DFT results

gas-phase dissociation Rh(Me-amd)(CO)⁻ → Rh(Me-amd)⁻ + CO, Me-amd: N,N'-dimethylacetamidinato; ωB97M-V//ωB97X-D3(BJ) (remark: not checked against measurements; a ground state's spin is unsure); E_diss at 0 K: 2.93 eV
the gas-phase dissociation TiCl2(NEt2)⁻ → TiCl2 + NEt2⁻; ωB97M-V//ωB97X-D3(BJ) (remark: not checked against measurements); E_diss at 0 K: 4.00 eV